Computed values

formula  system  functional  remark  result
α-cristobalite SiO2(101) with 4.9 single silanols per nm²  band of the C-C stretch of CH bonded to two C and Ru (mixed with the skeletal bend at CH bonded to two C and Ru; bend of CH bonded to two C and Ru; the lower in wavenumber of 2 such; one mode per cell) at the reacting site after the step Ru(chd)(CO)3 → Ru(chd)(CO)2* + CO (chd = 1,3-cyclohexadiene), 1.6 nm² cell  r²SCAN+rVV10  not checked against measurements; the product may have lower forms  out-of-plane IR intensity per cell 3.3 km/mol
hexagonal GaN  Cr-on-Ga substitution, neutral defect with 3 unpaired electrons, directionally averaged  r²SCAN + T-matrix and Boltzmann transport  this method missed its lab check; leaves out scattering by the defect's spin or reorientation  defect concentration for a 10% reduction in lattice thermal conductivity at 300 K 7.8e+18 per cm³; defect concentration for a 50% reduction in lattice thermal conductivity at 300 K 1.2e+20 per cm³